| compound | space group | case | theory | remark | conduction band minimum below the vacuum level [eV] |
|---|---|---|---|---|---|
| tetragonal lithium uranium nitride LiUN₂(001) surface | #141 | 16.5 Å thick film | HSE06 | doubtful | 1.5 |
| tetragonal cesium potassium palladium hydride CsKPdH₄(100) surface | #119 | 9.1 Å thick film | HSE06 | - | 1.5 |